Simulation summary

[r2SCAN+rVV10] cubic Cs2MgCdBr6 (space group Fm-3m) (remark: doubtful: it includes the strain energy of another functional's geometry): formation energy from the elements = -1.85 eV per atom
[r2SCAN] vacancy-ordered double perovskite cesium hafnium bromide (space group Fm-3m): formation energy from the elements = -2.05 eV per atom [experimental value: formation enthalpy = -1793 kJ/mol (298 K)]
[LDA] monoclinic CdHg3TeSe3 (space group Cm): formation energy from the elements = -0.26 eV per atom
[r2SCAN] trigonal CaZn7O8 (space group P3m1): formation energy from the elements = -1.79 eV per atom
[vdW-DF3-opt2] orthorhombic Ta2WMo3 (space group Amm2) (remark: doubtful: it includes the strain energy of another functional's geometry): formation energy from the elements = -0.09 eV per atom
[r2SCAN+rVV10] L10 MnRh (space group P4/mmm): formation energy from the elements = -0.44 eV per atom
[MACE-MPA-0 (machine-learned potential)] tetragonal YZnGa2Al4 (space group P4/mmm): formation energy from the elements = -0.22 eV per atom
[vdW-DF2] tetragonal Ag2Ir5 (space group I4/mmm) (remark: doubtful: it includes the strain energy of another functional's geometry): formation energy from the elements = 0.26 eV per atom